First-principles data

Within r2SCAN meta-GGA, Nb<sub>6</sub>CoSn<sub>2</sub> (No. 189) is found to have a mean Nb Bader volume of 17.0 Å3, a mean Co Bader volume of 15.7 Å3 and a mean Sn Bader volume of 23.3 Å3.
Eu<sub>2</sub>(C<sub>4</sub>O<sub>4</sub>)<sub>2</sub>(C<sub>2</sub>O<sub>4</sub>)·4H<sub>2</sub>O (No. 14) was studied in r2SCAN+rVV10, where its 2p orbital population per C atom (occupied states) equals 2.1, its normalized first moment of the occupied C 2p projected density of states about the VBM equals -6.26 eV, its 2p orbital population per O atom (occupied states) equals 4.7 and its normalized first moment of the occupied O 2p projected density of states about the VBM equals -4.38 eV.
Ca<sub>2</sub>YAl (No. 99) was studied in r2SCAN meta-GGA, where its real part ε<sub>1</sub> of the complex permittivity for 633 nm light equals -9.2 and its ε<sub>2</sub> at 633 nm equals 12.
tetragonal Fe3B (I-4) was studied in r2SCAN meta-GGA, where its NN Fe–B separation equals 2.12 Å.